wurtzite-type GaN with scandium substituted on 50% of the cation sites ((0001) film, +3% biaxial strain, one Ga$_{24}$Sc$_{24}$N$_{48}$ SQS) was studied in r2SCAN+rVV10 (remark: not checked against measurements), where its lattice constant a equals 3.484 angstrom and its c-axis lattice parameter equals 4.814 angstrom.
Within r2SCAN+rVV10, GaN with 8.33% cation-site Lu doping in the layered-hexagonal (h-BN-type) phase, layers held planar (on a wurtzite-phase (0001) template at -2% epitaxial strain, single quasirandom Ga$_{44}$Lu$_{4}$N$_{48}$ supercell) (remark: not checked against measurements) is found to have a lattice constant a of 3.157 angstrom and a c-axis lattice parameter of 5.588 angstrom.